DFT results

With r2SCAN meta-GGA, we obtain for InZr4S8 (space group R-3m) a contrast of the reflectance between polarisations at 633 nm of 1 points, a mean ε2 of the transitions between bands from 800 to 2500 nm of 0.7, a mean absorption of a small sphere in water from 700 to 1350 nm of 1.71 μm² per μm³ and a mean absorption of a small sphere in water from 400 to 700 nm of 9.0 μm² per μm³.